In2CN2O2 [P63/mmc] / SevenNet-l3i5 (machine-learned potential) / mean atomic volume 13.0 Å³ per atom
Hf3ZrCN3 [Pmmm, #47] / MACE-MPA-0 (machine-learned potential) / mean atomic volume 11.9 Å³ per atom